Computed values

compound; symmetry; functional; result
Ti2TaMo2S2; I4/mmm, #139; r²SCAN; "share of sunlight that a flat surface absorbs 46 %; plasmonic quality −ε1/ε2 at 633 nm 0.00; reflectance at 633 nm 52 %; transmittance of daylight through a film 10 nm thick 28 %; contrast of the reflectance between polarisations at 633 nm 0 points; ratio of the second-greatest to the greatest of the three principal plasma energies 1"
BeAs9; P3m1, #156; r²SCAN; "share of sunlight that a flat surface absorbs 55 %; plasmonic quality −ε1/ε2 at 633 nm 0.00; reflectance at 633 nm 42 %; transmittance of daylight through a film 10 nm thick 28 %; contrast of the reflectance between polarisations at 633 nm 3 points; mean ε2 of the transitions between bands from 800 to 2500 nm 20.8"
CsPb3Sn2; P-3m1, #164; r²SCAN+rVV10; "share of sunlight that a flat surface absorbs 36 %; plasmonic quality −ε1/ε2 at 633 nm 0.34; reflectance at 633 nm 62 %; transmittance of daylight through a film 10 nm thick 28 %; contrast of the reflectance between polarisations at 633 nm 33 points; ratio of the second-greatest to the greatest of the three principal plasma energies 1"
PdPb2; Fm-3m, #225; r²SCAN; "share of sunlight that a flat surface absorbs 20 %; plasmonic quality −ε1/ε2 at 633 nm 2.60; reflectance at 633 nm 86 %; transmittance of daylight through a film 10 nm thick 39 %"
CaTl2Pb; P4/mmm, #123; r²SCAN; "share of sunlight that a flat surface absorbs 18 %; plasmonic quality −ε1/ε2 at 532 nm 1.75; reflectance at 532 nm 79 %; transmittance of daylight through a film 10 nm thick 27 %; contrast of the reflectance between polarisations at 532 nm 4 points; ratio of the second-greatest to the greatest of the three principal plasma energies 0.98"
BaPtSn3; I4mm, #107; r²SCAN; "share of sunlight that a flat surface absorbs 42 %; plasmonic quality −ε1/ε2 at 800 nm 0.00; reflectance at 800 nm 54 %; transmittance of daylight through a film 10 nm thick 21 %; contrast of the reflectance between polarisations at 800 nm 2 points"
ZrSiTe; P4/nmm, #129; r²SCAN+rVV10; "share of sunlight that a flat surface absorbs 56 %; plasmonic quality −ε1/ε2 at 633 nm 0.00; reflectance at 633 nm 38 %; transmittance of daylight through a film 10 nm thick 34 %; contrast of the reflectance between polarisations at 633 nm 0 points; mean ε2 of the transitions between bands from 800 to 2500 nm 14.4"
Pt3CdIn5; P3m1; r²SCAN; "share of sunlight that a flat surface absorbs 23 %; plasmonic quality −ε1/ε2 at 633 nm 2.58; reflectance at 633 nm 84 %; transmittance of daylight through a film 10 nm thick 52 %; contrast of the reflectance between polarisations at 633 nm 1 points; ratio of the second-greatest to the greatest of the three principal plasma energies 1"
Ca4In2N; I41/amd, #141; r²SCAN+rVV10; "share of sunlight that a flat surface absorbs 55 %; plasmonic quality −ε1/ε2 at 633 nm 0.00; reflectance at 633 nm 50 %; transmittance of daylight through a film 10 nm thick 30 %; contrast of the reflectance between polarisations at 633 nm 5 points; ratio of the second-greatest to the greatest of the three principal plasma energies 1"
ScNiP; P-6m2, #187; r²SCAN; "share of sunlight that a flat surface absorbs 51 %; plasmonic quality −ε1/ε2 at 633 nm 0.10; reflectance at 633 nm 52 %"
ThCr2Si2-type SrPd2Sb2; I4/mmm; r²SCAN; "share of sunlight that a flat surface absorbs 48 %; plasmonic quality −ε1/ε2 at 633 nm 0.03; reflectance at 633 nm 46 %; transmittance of daylight through a film 10 nm thick 41 %; contrast of the reflectance between polarisations at 633 nm 21 points"
CaPtIn2; Cmcm, #63; r²SCAN; "share of sunlight that a flat surface absorbs 41 %; plasmonic quality −ε1/ε2 at 532 nm 0.00; reflectance at 532 nm 48 %; transmittance of daylight through a film 10 nm thick 29 %; contrast of the reflectance between polarisations at 532 nm 10 points"
SrPt2Ge2; I4/mmm, #139; r²SCAN; "share of sunlight that a flat surface absorbs 40 %; plasmonic quality −ε1/ε2 at 532 nm 0.27; reflectance at 532 nm 43 %; transmittance of daylight through a film 10 nm thick 45 %; contrast of the reflectance between polarisations at 532 nm 4 points"
Sr3In; Fm-3m, #225; r²SCAN; "share of sunlight that a flat surface absorbs 42 %; plasmonic quality −ε1/ε2 at 633 nm 0.47; reflectance at 633 nm 59 %; transmittance of daylight through a film 10 nm thick 35 %; contrast of the reflectance between polarisations at 633 nm 0 points; ratio of the second-greatest to the greatest of the three principal plasma energies 1"
In3NbS2; P-6m2, #187; r²SCAN; "share of sunlight that a flat surface absorbs 30 %; plasmonic quality −ε1/ε2 at 633 nm 1.11; reflectance at 633 nm 69 %; transmittance of daylight through a film 10 nm thick 38 %"
CaMg4In5; P4/m; r²SCAN; "share of sunlight that a flat surface absorbs 20 %; plasmonic quality −ε1/ε2 at 532 nm 1.15; reflectance at 532 nm 76 %; transmittance of daylight through a film 10 nm thick 18 %; contrast of the reflectance between polarisations at 532 nm 9 points"
BaAlSi3; I4mm, #107; r²SCAN; "share of sunlight that a flat surface absorbs 39 %; plasmonic quality −ε1/ε2 at 300 nm 0.75; reflectance at 300 nm 64 %; transmittance of daylight through a film 10 nm thick 22 %; contrast of the reflectance between polarisations at 300 nm 14 points; ratio of the second-greatest to the greatest of the three principal plasma energies 1"
Lu5PtTe4; I4/m; r²SCAN+rVV10; share of sunlight that a flat surface absorbs 63 %
BaCu; P63/mmc, #194; r²SCAN+rVV10; "share of sunlight that a flat surface absorbs 41 %; plasmonic quality −ε1/ε2 at 633 nm 1.08; reflectance at 633 nm 68 %; transmittance of daylight through a film 10 nm thick 50 %; contrast of the reflectance between polarisations at 633 nm 12 points; ratio of the second-greatest to the greatest of the three principal plasma energies 1"
Cs2TiNiH6; P4/mmm; r²SCAN+rVV10; "share of sunlight that a flat surface absorbs 66 %; plasmonic quality −ε1/ε2 at 1064 nm 0.17; reflectance at 1064 nm 45 %; transmittance of daylight through a film 10 nm thick 61 %; contrast of the reflectance between polarisations at 1064 nm 35 points"
YCr2Si2C; P4/mmm, #123; r²SCAN; "share of sunlight that a flat surface absorbs 48 %; plasmonic quality −ε1/ε2 at 532 nm 0.00; reflectance at 532 nm 48 %; transmittance of daylight through a film 10 nm thick 26 %; contrast of the reflectance between polarisations at 532 nm 2 points"
HfRe; Fd-3m; r²SCAN; "share of sunlight that a flat surface absorbs 33 %; plasmonic quality −ε1/ε2 at 800 nm 0.68; reflectance at 800 nm 73 %; transmittance of daylight through a film 10 nm thick 19 %"
Sc4NiPt3; Im-3m; r²SCAN; "share of sunlight that a flat surface absorbs 37 %; plasmonic quality −ε1/ε2 at 800 nm 1.06; reflectance at 800 nm 68 %; transmittance of daylight through a film 10 nm thick 51 %"
ThRu2; Fd-3m; r²SCAN; "share of sunlight that a flat surface absorbs 33 %; plasmonic quality −ε1/ε2 at 633 nm 0.09; reflectance at 633 nm 60 %; transmittance of daylight through a film 10 nm thick 16 %; contrast of the reflectance between polarisations at 633 nm 0 points; ratio of the second-greatest to the greatest of the three principal plasma energies 1"